monoclinic Hf2VS4 in #12 by r²SCAN => C11 172 GPa, C12 58.1 GPa, C13 34.3 GPa, C22 167 GPa, C23 39.7 GPa, C33 180 GPa
monoclinic TiCu6Zn in #12 by r²SCAN => C11 239 GPa, C12 134 GPa, C13 87.1 GPa, C22 188 GPa, C23 138 GPa, C33 231 GPa
monoclinic SnAs2O7 in #14 by r²SCAN => C44 34.0 GPa, C55 28.8 GPa, C66 48.4 GPa, C15 0.2 GPa, C25 -4.2 GPa, C35 5.5 GPa
LiInRh4O8 in F-43m by r²SCAN => C11 215 GPa, C12 140 GPa, C44 58.3 GPa